Calculated properties

Mo3NiTi2 in P3m1, No. 156, under an applied pressure of 10 GPa by LAK → volume per atom 15.2 Å³/atom
Rb2Ca2AsSb in P4mm, +1.5% biaxial strain in the (001) plane, other dimensions held by MACE-MPA-0 (machine-learned potential) → strain energy Es 2.539 meV/atom, mean biaxial stress (tension positive) 0.696 GPa
NbO9Sr3Zr2 in P4/mmm, No. 123 by SevenNet-l3i5 (machine-learned potential) → lowest zone-center optical phonon frequency (negative if imaginary) -63.94 1/cm
NbO2 in I41/amd, -0.5% biaxial strain in the (110) plane by DFT-r2SCAN → density of electronic states g(E) within roughly 0.2 eV on either side of the Fermi level 0.236 states/eV per atom, strain energy Es 0.625 meV/atom, mean biaxial stress (tension positive) -1.400 GPa